low-density amorphous InGaZnO4 (4.75 g/cm³), In atom (neighbours O at 2.12, 2.13, 2.18 and 2.32 Å; nearest metal Ga at 2.97 Å; 1.69 Å from the defect) with the most spin in its sphere at an O vacancy holding one H (charge 0; as H on metal; the missing O was bonded to 1 In, 1 Ga and 1 Zn; nearest metals In at 1.7 Å, Zn at 2.2 Å, Zn at 3.2 Å, In at 3.4 Å and Ga at 3.4 Å) by r2SCAN (remark: not checked against measurements; a learned potential made the glass; this method's Ga and In couplings were 30 to 70% too small in two measured radicals; the isotropic part lacks core polarization; this form is never the stable one in HSE06) → isotropic hyperfine constant A_iso of ¹¹⁵In 5536 MHz, ¹¹⁵In hyperfine coupling tensor principal component (smallest in magnitude) 5439 MHz, intermediate-magnitude principal value of the ¹¹⁵In hyperfine tensor 5442 MHz, ¹¹⁵In hyperfine interaction along the principal axis of strongest coupling 5727 MHz